Computed values

Formula	Symmetry	Case	Theory	Result
ZrCd	P4/nmm	-	LDA	density of states within about 0.2 eV of the Fermi level 0.728 states/eV per atom; mean Fermi velocity 3.915 10⁵ m/s
tetragonal Mg$_{4}$AlSn	No. 123	-	PBEsol	density of states within about 0.2 eV of the Fermi level 0.348 states/eV per atom; shear modulus (Hill average) 22.14 GPa; Young's modulus (Hill average) 56.54 GPa; elastic constant C11 68.79 GPa; elastic constant C12 24.57 GPa; elastic constant C13 32.32 GPa
(100) orthorhombic Mg$_{3}$Ag$_{3}$Zn$_{2}$ surface	No. 71	5.0 Å film	HSEsol	density of states within about 0.2 eV of the Fermi level 0.401 states/eV per atom
(10-11) rhombohedral Pd$_{2}$NiSn$_{4}$ surface	No. 166	7.2 Å film	HSE06	density of states within about 0.2 eV of the Fermi level 0.360 states/eV per atom
(11-20) rhombohedral Co$_{2}$Al$_{5}$ surface	No. 166	6.9 Å film	BEEF-vdW	density of states within about 0.2 eV of the Fermi level 0.667 states/eV per atom; spin polarisation near the Fermi level -28.11 %; largest spin moment on one atom 1.227 μB
(001) tetragonal Ni$_{4}$Al surface	No. 87	5.3 Å film	HISS	density of states within about 0.2 eV of the Fermi level 0.315 states/eV per atom
(100) monoclinic Zr$_{6}$MoAg surface	No. 12	4.7 Å film	BEEF-vdW	density of states within about 0.2 eV of the Fermi level 1.208 states/eV per atom
TaMoB	-	(001)-oriented slab, about 8 Å thick (on the ordered crystal's own axes)	PBEsol	density of states within about 0.2 eV of the Fermi level 0.703 states/eV per atom